* (110)-oriented Mo with a (2×1) superstructure of O in threefold hollows (one O per two surface Mo atoms), reaction Hf(NMe2)4 → HfC6H18N3* + C2H6N* (Hf(NMe2)4 = tetrakis(dimethylamido)hafnium), lateral cell area: 1.12 nm²: r2SCAN+rVV10 (remark: not checked against measurements) reaction energy (from the separated reactants to the adsorbed products, with the surface annealed) -3.51 eV